Within PBEsol ΔSCF on HSE06 geometries, an O atom (bonded to 3 Al at 1.74 to 1.85 Å; 2.9 Å from the defect's centre; 1.3 Å into the amorphous Al2O3 from the interface at the N face (000-1) of Al0.25Ga0.75N) at an N dangling bond (backed by two Ga and one Al) with S in place of the N (charge 0; 0.6 Å into the Al0.25Ga0.75N from the interface at the N face (000-1) of Al0.25Ga0.75N) in a stack of Al<sub>2</sub>O<sub>3</sub>/Al<sub>0.25</sub>Ga<sub>0.75</sub>N(0001) (remark: atoms' shifts narrowly missed their lab check; one small model of the interface; the glass has partly ordered) is found to have an O 1s chemical shift relative to the same atom in the absence of the defect of -0.17 eV, a contribution of initial-state effects to the oxygen 1s XPS shift compared with the same atom without the defect of -0.20 eV and a final-state (screening) contribution to the O 1s binding energy shift relative to the same atom in the defect-free structure of 0.03 eV.

An O atom (of a hydroxyl; neighbours Zn at 2.05 Å (which has 5 O), In at 2.26 Å (6 O), In at 2.27 Å (6 O); H at 0.968 Å; 0.97 Å from the defect) at interstitial H (charge +1; as a hydroxyl; nearest metals Zn at 2.5 Å, In at 2.7 Å, In at 2.8 Å, In at 2.8 Å and In at 3.4 Å) in a-In–Ga–Zn–O with cation ratio In:Ga:Zn = 10:1:1 was studied in HSE06 ΔSCF on r2SCAN geometries (remark: a learned potential made the glass; without the cell's charged background, about 0.2 eV higher per unit of positive charge), where its O 1s chemical shift in binding energy, referenced to the average of all O sites in the defect-free film equals 1.79 eV.

Within r2SCAN ΔSCF, an O atom (of a hydroxyl; neighbours Ga at 1.92 Å (which has 5 O), In at 2.10 Å (5 O); H at 0.971 Å; 0.97 Å from the defect) at interstitial H (charge +1; as a hydroxyl; nearest metals Ga at 2.4 Å, In at 2.6 Å, Ga at 3.1 Å, Ga at 3.2 Å and In at 3.2 Å) in amorphous indium gallium oxide with an atomic In:Ga ratio of 1:2 (remark: a learned potential made the glass; includes a lasting rearrangement of the glass; without the cell's charged background, about 0.2 eV higher per unit of positive charge) is found to have an O 1s chemical shift in binding energy, referenced to the average of all O sites in the defect-free film of 1.56 eV.

Within r2SCAN ΔSCF, an O atom (bonded to 3 Al at 1.76 to 2.01 Å; 3.5 Å from the defect's centre; 3.5 Å into the amorphous Al2O3 from the electrode's outer plane) at La on Al's site (2.4 Å into the amorphous Al2O3 from the electrode's outer plane) in a stack of Mo(110)–amorphous Al<sub>2</sub>O<sub>3</sub>–Mo(110) junction with O added at an areal density of 6.2 nm⁻² (remark: atoms' shifts narrowly missed their lab check; one small model of the interface; the stack has a lower, rebuilt form; the shift's zero is unsure by a few tenths of an eV) is found to have an O 1s binding energy minus its average over sites 3 to 5.5 Å from the metal in amorphous Al<sub>2</sub>O<sub>3</sub> without the defect of -0.06 eV.

Within PBEsol ΔSCF on HSE06 geometries, an O atom (bonded to 1 H at 1.00 Å and 2 Al at 1.76 to 1.80 Å; bonded to the added H; 1.2 Å into the amorphous Al2O3 from the interface) at an O vacancy with added H (charge +3; 1.6 Å into the amorphous Al2O3 from the interface) in a stack of amorphous Al<sub>2</sub>O<sub>3</sub> on the (-201) surface of β-Ga<sub>2</sub>O<sub>3</sub> (remark: atoms' shifts narrowly missed their lab check; one small model of the interface; the glass has partly ordered; includes a wider rearrangement of the stack; atoms move off their sites; the passivant doesn't stay bonded at the defect) is found to have an O 1s chemical shift relative to the same atom in the absence of the defect of 2.39 eV, a contribution of initial-state effects to the oxygen 1s XPS shift compared with the same atom without the defect of 1.80 eV and a final-state (screening) contribution to the O 1s binding energy shift relative to the same atom in the defect-free structure of 0.59 eV.

Within LAK ΔSCF on r2SCAN geometries, an O atom (bonded to 2 Zr at 2.17 to 2.28 Å, 1 Hf at 2.21 Å and 1 La at 2.54 Å; bonded to the added La; 4.0 Å into the orthorhombic Hf0.5Zr0.5O2 from the electrode's outer plane that the polarization points towards) at La on Hf's site (2.4 Å into the orthorhombic Hf0.5Zr0.5O2 from the electrode's outer plane that the polarization points towards) in a stack of orthorhombic-phase Hf<sub>0.5</sub>Zr<sub>0.5</sub>O<sub>2</sub> layer contacted on both sides by tungsten (001) (remark: atoms' shifts narrowly missed their lab check; one small model of the interface) is found to have an O 1s chemical shift relative to the same atom in the absence of the defect of -0.22 eV.

An O atom (bonded to 2 Si at 1.63 to 1.66 Å with an angle of 164°; 3.5 Å from the defect's centre; 1.0 Å into the amorphous SiO2 from the interface at the Si face (0001) of 4H-SiC) at an O vacancy with added F (charge 0; spin moment 1 μB; 1.0 Å into the amorphous SiO2 from the interface at the Si face (0001) of 4H-SiC) in a stack of 4H-SiC with SiO<sub>2</sub> films on its polar faces was studied in r2SCAN ΔSCF on HSE06 geometries (remark: atoms' shifts narrowly missed their lab check; one small model of the interface; the mean of any spin-split line), where its oxygen 1s binding energy minus its average over the interior of the amorphous SiO<sub>2</sub> lacking the defect equals -0.45 eV.

Within HSE06 ΔSCF on r2SCAN geometries, a S-for-O substitution adjacent to a Ti-for-Hf substitution in monoclinic HfO<sub>2</sub> (charge +2, on the O site with 3 Hf at 2.04 to 2.14 Å, atom: O with 1 S at 1.68 Å, 1 Ti at 2.19 Å and 2 Hf at 2.22 to 2.26 Å, 1.7 Å from the defect) (remark: such values missed their lab check) is found to have an O 1s core-level shift relative to the same site in the perfect crystal of 2.49 eV and a ΔE<sub>B</sub>(O 1s) relative to the perfect-crystal O site average of 2.23 eV.

Within r2SCAN ΔSCF, the O atom (of those within 4 Å) whose 1s level changes most at interstitial H (charge -1) in amorphous In-Ga-Zn oxide (In:Ga:Zn = 1:4:1) (remark: not checked against measurements; a learned potential made the glass; without the cell's charged background, about 0.2 eV higher per unit of positive charge; some sites include a lasting rearrangement of the glass; most sites probably have a lower form) is found to have an O 1s core-level binding energy shift relative to the O average in the defect-free film, averaged over the 4 sites bonded to 1 In and 2 Ga of -0.52 eV and a mean O 1s core-level binding-energy shift over the 4 sites bonded to 1 In, 2 Ga and 1 Zn (relative to the O mean in the defect-free film) of -0.22 eV.

Within HSE06 ΔSCF, an O atom (bonded to 2 Si at 1.62 Å with an angle of 138°; 2.2 Å from the defect's centre; 1.8 Å into the amorphous SiO2 from the interface) at a Si dangling bond (backed by two O and one Si) with added Cl (charge 0; 1.8 Å into the amorphous SiO2 from the interface) in a stack of SiO<sub>2</sub>/Si<sub>0.75</sub>Ge<sub>0.25</sub>(110) strained to Si (remark: atoms' shifts narrowly missed their lab check; one small model of the interface) is found to have an oxygen 1s binding energy minus its average over the interior of the amorphous SiO<sub>2</sub> lacking the defect of -0.43 eV.

The O atom (of those within 4 Å) whose 1s level changes most at an O vacancy holding one H (charge -1; with two electrons trapped on metals) in non-crystalline In<sub>2</sub>O<sub>3</sub> was studied in LAK ΔSCF on r2SCAN geometries (remark: not checked against measurements; a learned potential made the glass; without the cell's charged background, about 0.2 eV higher per unit of positive charge; most sites may ionize in a larger cell; some sites aren't minima in HSE06; some sites include a lasting rearrangement of the glass; most sites are probably less stable than at charge +1), where its mean shift in O 1s core-electron binding energy (ΔCEBE) across 9 sites, measured from the oxygen average in the defect-free film equals -0.40 eV, its shift in O 1s core-electron binding energy (ΔCEBE) from the O average of the film without defects, minimum of 9 sites equals -1.23 eV, its O 1s BE shift vs. the defect-free film's O mean (highest of 9 sites) equals 0.44 eV, its mean shift in O 1s core-electron binding energy (ΔCEBE) across the 5 sites whose first coordination shell is 3 In, measured from the O average in the defect-free film equals -0.59 eV and its mean shift in O 1s core-electron binding energy (ΔCEBE) across the 4 sites whose first coordination shell is 4 In, measured from the O average in the defect-free film equals -0.16 eV.

An O atom (bonded to 1 Si at 1.60 Å and 1 La at 2.20 Å with an angle of 137°; bonded to the added La; 4.5 Å into the amorphous SiO2 from the electrode's outer plane) at La on Si's site (3.0 Å into the amorphous SiO2 from the electrode's outer plane) in a stack of W(110)–amorphous SiO<sub>2</sub>–W(110) junction with O added at an areal density of 1.8 nm⁻² was studied in LAK ΔSCF on r2SCAN geometries (remark: atoms' shifts narrowly missed their lab check; one small model of the interface; the stack has a lower, rebuilt form; includes a wider rearrangement of the stack; atoms move off their sites), where its O 1s chemical shift relative to the same atom in the absence of the defect equals -2.09 eV.